First-principles data

When Mg2Nb2Ti (I4/mmm) is calculated with DFT-r2SCAN, the E_form is 0.12 eV atom⁻¹.
When ordered Mg0.75Zn0.25O (C2/m) is calculated with optB88-vdW, the E_form is -2.71 eV atom⁻¹.
When TaVMoRh (F-43m) is calculated with vdW-DF2, the E_form is -0.21 eV atom⁻¹.
We ran DFT (LDA) on Sn6SiS4O4 (F-43m) (remark: doubtful: it includes the strain energy of another functional's geometry) and found that its E_form is -1.10 eV atom⁻¹.